Simulation summary

crystal & symmetry & system & functional & remark & result \\
\hline
InSbO2 & R-3m & - & PBE & doubtful & N(E) within ~0.2 eV of E_F 0.067 states/eV per atom \\
Cu₃Al₂ & C2/m, #12 & +1.5% (001) biaxial strain & PBEsol & - & N(E) within ~0.2 eV of E_F 0.199 states/eV per atom \\
RuCoNiSi₆ & Imm2, #44 & - & r2SCAN & - & N(E) within ~0.2 eV of E_F 0.309 states/eV per atom \\
TaNbCN & R3m, #160 & - & WC & - & N(E) within ~0.2 eV of E_F 0.307 states/eV per atom; ⟨v_F⟩ 7.718 10⁵ m/s \\
Ni₄Mn₃Al & Im3̄m, #229 & - & PBE & - & N(E) within ~0.2 eV of E_F 0.783 states/eV per atom; spin polarization near the Fermi level -45.83 %; highest spin moment of any atom 3.363 μB \\
Fe & Fm3̄m, #225 & +1.6% (001) biaxial strain & LDA & doubtful & N(E) within ~0.2 eV of E_F 1.613 states/eV per atom; ⟨v_F⟩ 3.940 10⁵ m/s \\
CuAlAsI & - & sheet, +2.4% biaxial strain in its plane & PBE+D3(BJ) & - & N(E) within ~0.2 eV of E_F 0.716 states/eV per atom; E_strain 8.902 meV per atom; mean normal membrane stress (tension positive) 0.749 N/m \\
Mn6MgInC2 & Fm-3m & spins alternating (111) planes & LDA & - & N(E) within ~0.2 eV of E_F 0.987 states/eV per atom; spin polarization near the Fermi level 2.89 %; highest spin moment of any atom 2.074 μB \\
D022-TiGa₃ & - & -3% axial strain along [110] at fixed cross-section & PBEsol & - & N(E) within ~0.2 eV of E_F 0.343 states/eV per atom; ⟨v_F⟩ 5.808 10⁵ m/s \\
PdPtSbBi & P3m1, #156 & applied [112̄0]–[0001] shear of +3.6% & PBE & - & N(E) within ~0.2 eV of E_F 0.554 states/eV per atom; ⟨v_F⟩ 6.967 10⁵ m/s; E_strain 2.663 meV per atom; τ_shear 1.040 GPa \\
TaNbS₂Te₂ & P6̄m2, #187 & -3% (0001) biaxial strain & r²SCAN+rVV10 & - & N(E) within ~0.2 eV of E_F 0.997 states/eV per atom \\
ZrWN & P3m1, #156 & lattice parameters set to ZrWC values & PBE & - & N(E) within ~0.2 eV of E_F 0.408 states/eV per atom; ⟨v_F⟩ 5.568 10⁵ m/s; unscreened plasma energy averaged over polarisation directions 5.008 eV; bare in-plane plasma frequency ω_p,ab 4.759 eV; free-carrier plasma energy in the c direction 5.473 eV; direction-averaged ρλ 11.76 10⁻¹⁶ Ω m² \\
MnCoS₂ & R3̄m, #166 & - & TPSS & - & N(E) within ~0.2 eV of E_F 0.561 states/eV per atom; ⟨v_F⟩ 4.220 10⁵ m/s; spin polarization near the Fermi level -4.58 %; highest spin moment of any atom 3.936 μB \\
Be₃InPSb₂ & P6̄m2, #187 & lattice parameters set to Be₃InPAs₂ values & rSCAN & - & N(E) within ~0.2 eV of E_F 0.216 states/eV per atom \\
Mn₂STe & P6̄m2, #187 & applied [112̄0]–[0001] shear of +3.6% & PBE & doubtful & N(E) within ~0.2 eV of E_F 0.134 states/eV per atom \\
GeZnSSe & Pmm2, #25 & - & optB86b-vdW & - & N(E) within ~0.2 eV of E_F 0.089 states/eV per atom \\